Computed values

Crystal  Symmetry  Functional  Remark  Energy of mixing from Na2Se and K2Se in the Fm-3m structure [meV/atom]
KNa7Se4  P-43m  DFT-HSE06  doubtful: it includes the strain energy of another functional's geometry  23.56